Computed values

[HISS] C4H12Cl2CuN20 (P4nc): maximum local spin moment = 0.783 μB
[PBEsol] Ga2CoMgSr (P4/mmm), spins ferromagnetic: maximum local spin moment = 0.000 μB
[r2SCAN] SnMnNa2O4 (P2/m), spins alternating (010) planes: maximum local spin moment = 4.507 μB, E − EFM (FM-initialized reference) = -9.76 meV per Mn atom
[PBEsol] CuFr2Cl5 (P4/mmm), +0.75% biaxial strain in the (001) plane (remark: doubtful: the k-mesh, or the interpolation on it, may be too coarse): maximum local spin moment = 0.290 μB